Calculated properties

r2SCAN molecular dynamics predicts that one impact of a neutral 15 eV He atom on clean W(100) (normal incidence, impact parameters 1.87 Å to top-layer W and 0.60 Å to W at depth 1.5 Å, slab at 0 K, depth measured from the topmost host atom, positive inward) (remark: one trajectory, not a mean) has an instantaneous penetration depth of the projectile at 0.5 fs of -2.97 Å, an instantaneous penetration depth of the projectile at 2.9 fs of -2.32 Å, an instantaneous penetration depth of the projectile at 5.4 fs of -1.67 Å, an instantaneous penetration depth of the projectile at 7.9 fs of -1.02 Å, an instantaneous penetration depth of the projectile at 10.5 fs of -0.38 Å and an instantaneous penetration depth of the projectile at 13.4 fs of 0.26 Å.

r2SCAN molecular dynamics gives one impact of a neutral 25 eV O atom on bare Cu(111) (incident along the normal, aimed at a point 0.1 Å from the highest Cu atom, on a line that passes 0.10 Å from Cu at the top and 1.36 Å from Cu 2.1 Å below the top, slab at 0 K, depths below the host's highest atom, negative above it) (remark: one trajectory, not a mean) an instantaneous penetration depth of the projectile at 0.5 fs of -2.91 Å, an instantaneous penetration depth of the projectile at 4.1 fs of -2.28 Å, an instantaneous penetration depth of the projectile at 7.6 fs of -1.65 Å, an instantaneous penetration depth of the projectile at 12.2 fs of -1.01 Å, an instantaneous penetration depth of the projectile at 13.5 fs of -1.04 Å and an instantaneous penetration depth of the projectile at 19.1 fs of -1.63 Å.